{"formula": "Ag7Te3Se", "sg": "Cm, No. 8", "case": "neutral Te-on-Ag antisite defect (site 2 of 5), 33-atom cell, chemical potentials of the pure elements", "xc": "PBEsol", "E_form [eV]": 0.93}
{"formula": "In2Ga3BAs6", "sg": "Pmm2", "case": "neutral Ga-on-In antisite (site 1 of 2), 24-atom cell, from the pure elements", "xc": "r2SCAN+SOC", "remark": "doubtful: it includes the strain energy of another functional's geometry", "E_form [eV]": -0.29}
{"formula": "TaWSSe3", "sg": "P3m1, No. 156", "case": "neutral W vacancy (next to 6 Se), 36-atom cell, chemical potentials of the pure elements", "xc": "r2SCAN+rVV10", "E_form [eV]": 5.16}
{"formula": "Ti2NbSn", "sg": "Ama2, No. 40", "case": "neutral Ti vacancy (site 1 of 2), 32-atom cell, chemical potentials of the pure elements", "xc": "HSE06", "remark": "doubtful: it includes the strain energy of another functional's geometry", "E_form [eV]": 1.80}
{"formula": "ZrSnS3Se", "sg": "Pmn21, No. 31", "case": "neutral Zr self-interstitial, 24-atom cell, chemical potentials of the pure elements", "xc": "r2SCAN", "remark": "doubtful: it includes the strain energy of another functional's geometry", "E_form [eV]": -3.57}
{"formula": "Y8PSe4S3", "sg": "R-3m, No. 166", "case": "neutral Se vacancy (site 2 of 2), 32-atom cell, chemical potentials of the pure elements", "xc": "r2SCAN", "E_form [eV]": 4.29}
{"formula": "Ag7Al", "sg": "C2/m, No. 12", "case": "neutral Ag vacancy (next to 12 Ag), 32-atom supercell, Ag-rich conditions", "xc": "BEEF-vdW", "remark": "doubtful: it includes the strain energy of another functional's geometry", "E_form [eV]": 0.55}
{"formula": "Hf3PtAl3Ge2", "sg": "P31m, No. 157", "case": "neutral Hf vacancy, 27-atom cell, chemical potentials of the pure elements", "xc": "HSE06", "remark": "doubtful: it includes the strain energy of another functional's geometry", "E_form [eV]": 1.40}
{"formula": "Sr3Pd3Si", "sg": "P-1, No. 2", "case": "neutral Sr vacancy (next to 6 Pd and 2 Si), 28-atom cell, chemical potentials of the pure elements", "xc": "PET-OMat-S (machine-learned potential)", "E_form [eV]": 2.10}
{"formula": "Mg2LaZn4", "sg": "I4/mmm, No. 139", "case": "neutral La vacancy, 28-atom cell, chemical potentials of the pure elements", "xc": "r2SCAN+rVV10", "E_form [eV]": 2.15}
{"formula": "BaAgAuS2", "sg": "C2/m", "case": "neutral Ba interstitial, 30-atom cell, from the pure elements", "xc": "PBEsol", "E_form [eV]": 0.57}
{"formula": "GdAlO3", "sg": "Imma, No. 74", "case": "neutral O vacancy (5-fold site), 40-atom cell, chemical potentials of the pure elements", "xc": "PBEsol", "E_form [eV]": 6.34}
{"formula": "TaNb2VN4", "sg": "P-6m2, No. 187", "case": "neutral Ta-on-vanadium antisite defect, 32-atom cell, chemical potentials of the pure elements", "xc": "optB86b-vdW", "remark": "doubtful: it includes the strain energy of another functional's geometry", "E_form [eV]": -0.27}
{"formula": "Ba3NiSb2O9", "sg": "P-3m1, No. 164", "case": "neutral interstitial Cu, 30-atom cell, chemical potentials of the pure elements", "xc": "r2SCAN+rVV10", "remark": "doubtful: it includes the strain energy of another functional's geometry", "E_form [eV]": 3.36}
{"formula": "Ti2N", "sg": "P-3m1", "case": "neutral N vacancy, 27-atom cell, N-rich", "xc": "PBEsol", "E_form [eV]": 4.40}
{"formula": "Hf3V8Mo", "sg": "Cm", "case": "neutral V vacancy (site 2 of 4), 36-atom cell, from the pure elements", "xc": "PBEsol", "remark": "doubtful: it relaxed to a cell whose proportions differ from the given one's by over 8%", "E_form [eV]": 2.39}
{"formula": "La2Pd3RuGe4", "sg": "P-4m2, No. 115", "case": "neutral Ge vacancy (site 1 of 3), 30-atom cell, chemical potentials of the pure elements", "xc": "PBEsol", "E_form [eV]": 1.48}
{"formula": "AuNiSb", "sg": "F-43m, No. 216", "case": "neutral interstitial B, 24-atom cell, chemical potentials of the pure elements", "xc": "PET-OMAD-S (machine-learned potential)", "E_form [eV]": 1.91}
{"formula": "Cs2TlTiCl6", "sg": "R-3, No. 148", "case": "neutral Tl self-interstitial, 30-atom cell, chemical potentials of the pure elements", "xc": "PET-OMat-S (machine-learned potential)", "E_form [eV]": 1.08}
{"formula": "ZnGa2SnN4", "sg": "I-4", "case": "neutral Zn-on-Sn antisite, 40-atom cell, from the pure elements", "xc": "LDA", "remark": "doubtful: it includes the strain energy of another functional's geometry", "E_form [eV]": 2.65}
{"formula": "YNi2In", "sg": "P63/mmc, No. 194", "case": "neutral Ni-on-In antisite defect, 32-atom cell, chemical potentials of the pure elements", "xc": "MACE-MPA-0 (machine-learned potential)", "E_form [eV]": 0.80}
{"formula": "In5As2Sb3", "sg": "Cm", "case": "neutral O interstitial, 30-atom cell, from the pure elements", "xc": "BEEF-vdW", "remark": "doubtful: it includes the strain energy of another functional's geometry", "E_form [eV]": -0.88}
{"formula": "CrAl", "sg": "Fd-3m, No. 227", "case": "neutral Cr vacancy, 32-atom supercell, Cr-rich conditions", "xc": "PBEsol", "E_form [eV]": 2.29}
{"formula": "Ti2TaNbC4", "sg": "Pmmm, No. 47", "case": "neutral Ti vacancy, 32-atom cell, chemical potentials of the pure elements", "xc": "r2SCAN", "E_form [eV]": 6.54}